- Tl2Rb2TeSe in C2/c: r²SCAN mean electron effective mass 0.45 m_e